We ran r2SCAN-D4/SMD//B3LYP-D4 with no outer waters on the aqueous conversion of [TiO(C2H5NO2)(H2O)4]²⁺ (distorted octahedral, singlet, ligand bound by 1 carboxyl O, protonated at amine N) to [Ti(C2H6NO2)(OH)3(H2O)2]²⁺ (octahedral, singlet, ligand bound by 1 carboxyl O, protonated at amine N and carboxyl O) (balanced by liquid water; ligand, in any protonation state: glycinate) (remark: not checked against measurements) and found that its ΔG°(25 °C) is -13.7 kJ/mol.
We ran RPBE//PBE0-D3(BJ) on the gas-phase reaction Zr(CH3)2Cp2 → ZrCp2 + C2H6 (remark: not checked against measurements) and found that its reaction enthalpy at 298 K is 111.2 kJ/mol.